Calculated properties

We ran PBE on SnPb₃F₈ (Pm3̄m) (remark: doubtful: it includes the strain energy of another functional's geometry) and found that its PbF₂–SnF₂ mixing energy (Fm3̄m endmembers as reference) is 0.494 meV/atom.